Sc3IrRhCu (C2/m) | SOGGA (remark: doubtful: it includes the strain energy of another functional's geometry) | Sc3Ir2Cu–Sc3Rh2Cu mixing energy (Cmmm endmembers as reference) -4.055 meV per atom